First-principles data

PBE run on ordered Mg₀.₆₂₅Cd₀.₃₇₅S (space group P222) (remark: doubtful: it includes the strain energy of another functional's geometry) finished: energy difference ΔE with respect to the P4̄ ordered configuration = 1.051 meV atom⁻¹